Simulation summary

crystal, case, method, remark, result
non-crystalline Ga-Zn oxide of metal composition Ga:Zn = 1:1, "O atom (bonded to 1 Ga and 3 Zn; 2.94 Å from the defect) at interstitial H (charge -1; as a hydroxyl; nearest metals Ga at 2.5 Å, Ga at 2.6 Å, Zn at 2.6 Å, Zn at 2.9 Å and Zn at 3.4 Å)", HSE06 on r2SCAN geometries, such values missed their lab check; a learned potential made the glass; metals trap two of the electrons; includes a lasting rearrangement of the glass, NQCC C_Q for ¹⁷O 3.10 MHz
non-crystalline Ga-Zn oxide of metal composition Ga:Zn = 2:1, "O atom (bonded to 2 Ga and 1 Zn; 3.07 Å from the defect) at interstitial H (charge +1; as a hydroxyl; nearest metals Ga at 2.5 Å, Ga at 2.6 Å, Ga at 2.7 Å, Zn at 2.9 Å and Ga at 2.9 Å)", LAK on r2SCAN geometries, such values missed their lab check; a learned potential made the glass; includes a lasting rearrangement of the glass, NQCC C_Q for ¹⁷O 4.81 MHz
amorphous InGaZnO_x (In/Ga/Zn molar ratio 1/3/2), "O atom (bonded to 1 In, 1 Ga and 1 Zn; 3.22 Å from the defect) at an O vacancy (charge 0; the missing O was bonded to 2 In and 1 Ga; nearest metals In at 1.3 Å, In at 1.8 Å, Ga at 2.9 Å, Zn at 3.3 Å and Zn at 3.5 Å)", DFT-r2SCAN, such values missed their lab check; a learned potential made the glass, NQCC C_Q for ¹⁷O 4.54 MHz; electric-field-gradient (EFG) asymmetry η 0.75
amorphous In-Ga-Zn oxide (In:Ga:Zn = 3:1:1), "O atom (bonded to 3 In and 1 Zn; 3.08 Å from the defect) at an O vacancy with one H 2.1 Å away (charge -1; as H on metal; the missing O was bonded to 1 In and 3 Zn; the metals nearest to the vacant site are Zn at 1.6 Å, Zn at 1.9 Å, In at 2.0 Å, Zn at 2.7 Å and Zn at 3.3 Å)", DFT-r2SCAN, "such values missed their lab check; a learned potential made the glass; it may ionize in a larger cell; metals trap two of the electrons, and in HSE06 such forms are almost never as stable as charge +1", NQCC C_Q for ¹⁷O -2.30 MHz; electric-field-gradient (EFG) asymmetry η 0.57
amorphous InGaZnO_x (In/Ga/Zn molar ratio 1/1/4), "O atom (bonded to 1 In, 1 Ga and 1 Zn; 2.60 Å from the defect) at an O vacancy (charge +2; the missing O was bonded to 1 In and 3 Zn; nearest metals Zn at 1.8 Å, Zn at 2.0 Å, Zn at 2.2 Å, In at 2.4 Å and Ga at 3.5 Å)", HSE06 on r2SCAN geometries, such values missed their lab check; a learned potential made the glass, NQCC C_Q for ¹⁷O 5.19 MHz
non-crystalline In-Ga oxide of metal composition In:Ga = 1:5, "O atom (bonded to 3 Ga; 3.28 Å from the defect) at interstitial H (charge -1; as a hydroxyl; nearest metals Ga at 2.2 Å, Ga at 2.3 Å, In at 2.7 Å, Ga at 3.3 Å and Ga at 3.6 Å)", LAK on r2SCAN geometries, "such values missed their lab check; a learned potential made the glass; the structure isn't a minimum in HSE06; it may ionize in a larger cell; metals trap two of the electrons, and in HSE06 such forms are almost never as stable as charge +1", NQCC C_Q for ¹⁷O 5.30 MHz
non-crystalline In-Zn oxide of metal composition In:Zn = 1:1, "O atom (bonded to 1 In and 2 Zn; 3.27 Å from the defect) at an O vacancy holding one H (charge -1; as H on metal; the missing O was bonded to 1 In and 2 Zn; nearest metals Zn at 1.7 Å, Zn at 1.9 Å, In at 2.1 Å, Zn at 3.3 Å and Zn at 3.5 Å)", HSE06 on r2SCAN geometries, "such values missed their lab check; a learned potential made the glass; it may ionize in a larger cell; metals trap two of the electrons, and in HSE06 such forms are almost never as stable as charge +1", NQCC C_Q for ¹⁷O 5.06 MHz
amorphous InGaZnO_x (In/Ga/Zn molar ratio 5/1/3), "O atom (bonded to 4 In at 2.14 to 2.29 Å), melt-quench model no. 5, without defects", HSE06 on r2SCAN geometries, "such values missed their lab check; a learned potential made the glass; the sign means little, as η is near 1", NQCC C_Q for ¹⁷O 3.97 MHz
non-crystalline In-Ga oxide of metal composition In:Ga = 2:1, "O atom (bonded to 3 In and 1 Ga; 3.57 Å from the defect) at an O vacancy (charge +2; the missing O was bonded to 3 In; nearest metals In at 1.8 Å, In at 2.1 Å, In at 2.5 Å, In at 3.3 Å and Ga at 3.3 Å)", LAK on r2SCAN geometries, such values missed their lab check; a learned potential made the glass; includes a lasting rearrangement of the glass, NQCC C_Q for ¹⁷O 0.92 MHz
non-crystalline In-Ga oxide of metal composition In:Ga = 1:2, "O atom (bonded to 4 Ga; to 3 Ga without the defect; 3.19 Å from the defect) at an O vacancy holding one H (charge -1; as H on metal; the missing O was bonded to 2 Ga; nearest metals Ga at 1.4 Å, Ga at 1.7 Å, Ga at 2.6 Å, In at 2.9 Å and In at 3.5 Å)", LAK on r2SCAN geometries, "such values missed their lab check; a learned potential made the glass; metals trap two of the electrons, and in HSE06 such forms are almost never as stable as charge +1", NQCC C_Q for ¹⁷O -3.70 MHz
amorphous InGaZnO_x (In/Ga/Zn molar ratio 1/3/6), "O atom (bonded to 2 In and 1 Zn; 1.66 Å from the defect) at interstitial H (charge +1; as a hydroxyl; nearest metals Zn at 2.3 Å, Zn at 2.4 Å, Zn at 2.8 Å, Zn at 2.9 Å and In at 2.9 Å)", LAK on r2SCAN geometries, such values missed their lab check; a learned potential made the glass, NQCC C_Q for ¹⁷O 2.69 MHz
non-crystalline In-Zn oxide of metal composition In:Zn = 2:1, "O atom (bonded to 3 In and 1 Zn at 2.08 to 2.36 Å), melt-quench model no. 5, without defects", DFT-r2SCAN, such values missed their lab check; a learned potential made the glass, NQCC C_Q for ¹⁷O 3.17 MHz; electric-field-gradient (EFG) asymmetry η 0.85